Computed values

Ba2Pd3Ga4Ge in P-4m2
functional: r2SCAN
average partial charge on barium by Bader partitioning: 1.25 e
average partial charge on palladium by Bader partitioning: -0.86 e
average partial charge on gallium by Bader partitioning: 0.15 e
average partial charge on germanium by Bader partitioning: -0.51 e

La2CoGa6 in Fm-3m
functional: r2SCAN
average partial charge on lanthanum by Bader partitioning: 1.34 e
average partial charge on cobalt by Bader partitioning: -0.30 e
average partial charge on gallium by Bader partitioning: -0.40 e

Y2InGa2 in P4/mbm
functional: r2SCAN
average partial charge on yttrium by Bader partitioning: 1.56 e
average partial charge on indium by Bader partitioning: -0.64 e
average partial charge on gallium by Bader partitioning: -1.24 e

Na2AuAs in Cmcm
functional: r2SCAN
average partial charge on sodium by Bader partitioning: 0.82 e
average partial charge on gold by Bader partitioning: -0.61 e
average partial charge on arsenic by Bader partitioning: -1.04 e

SrAg2In6 in P4/mmm
functional: r2SCAN
average partial charge on strontium by Bader partitioning: 1.43 e
average partial charge on silver by Bader partitioning: -0.69 e
average partial charge on indium by Bader partitioning: -0.01 e

Tl2WBr6 in I4/m
functional: r2SCAN+U+rVV10
average partial charge on thallium by Bader partitioning: 0.73 e
average partial charge on tungsten by Bader partitioning: 1.83 e
average partial charge on bromine by Bader partitioning: -0.55 e

Ta2O3(SeO4)2 in R-3m
functional: r2SCAN+rVV10
average partial charge on tantalum by Bader partitioning: 3.12 e
average partial charge on selenium by Bader partitioning: 3.11 e
average partial charge on oxygen by Bader partitioning: -1.13 e

HfCr2CP in Cmcm
functional: r2SCAN
average partial charge on hafnium by Bader partitioning: 1.93 e
average partial charge on chromium by Bader partitioning: 0.71 e
average partial charge on carbon by Bader partitioning: -1.84 e
average partial charge on phosphorus by Bader partitioning: -1.51 e

Ba4RhSbO8 in Cmmm
functional: r2SCAN
average partial charge on barium by Bader partitioning: 1.55 e
average partial charge on rhodium by Bader partitioning: 1.35 e
average partial charge on antimony by Bader partitioning: 3.02 e
average partial charge on oxygen by Bader partitioning: -1.32 e

YFe3Co2 in P6/mmm
functional: r2SCAN
average partial charge on yttrium by Bader partitioning: 1.68 e
average partial charge on iron by Bader partitioning: -0.17 e
average partial charge on cobalt by Bader partitioning: -0.59 e

Sr2AgSi in P2_1/m
functional: r2SCAN
average partial charge on strontium by Bader partitioning: 1.32 e
average partial charge on silver by Bader partitioning: -1.10 e
average partial charge on silicon by Bader partitioning: -1.53 e

Cs4HfSe4 in I-42m
functional: r2SCAN+rVV10
average partial charge on cesium by Bader partitioning: 0.78 e
average partial charge on hafnium by Bader partitioning: 1.93 e
average partial charge on selenium by Bader partitioning: -1.27 e